Calculated properties

When In₂Hf₂O₇ (C2/m) is calculated with DFT-PBE (remark: doubtful: it includes the strain energy of another functional's geometry), the energy of formation is -2.49 eV/atom.